Calculations on H2O adsorbed on a full inhibitor layer of butyltrihydroxysilane (bound by Si(nBu)(OH)3 + OH* → SiC4H11O3* + H2O; 4.2 per nm²) on OH-terminated amorphous HfO2 (6.7 OH nm⁻²) (lateral cell area: 1.19 nm²) with transition-state theory on optB88-vdW//r2SCAN+rVV10 (remark: r2SCAN+rVV10 missed its lab check on layers' densities and losses; one patch of a glass that a learned potential made; the reference surface relaxed to a lower form) yield an Arrhenius desorption activation energy of the intact molecule at 250 °C of 0.79 eV, a log10[k_des,mol (s⁻¹)] at 150 °C of 7.0, a log10[k_des,mol (s⁻¹)] at 250 °C of 8.8, a log10[k_des,mol (s⁻¹)] at 350 °C of 10.0 and a log10[k_des,mol (s⁻¹)] at 450 °C of 10.9.